DFT results

Crystal & Space group & System & Functional & Computed smallest direct gap [eV] \\
\hline
TlSiS3 & P-31m & +1.5% biaxial strain in the (0001) plane, other dimensions held & r²SCAN+D4 & 1.067 \\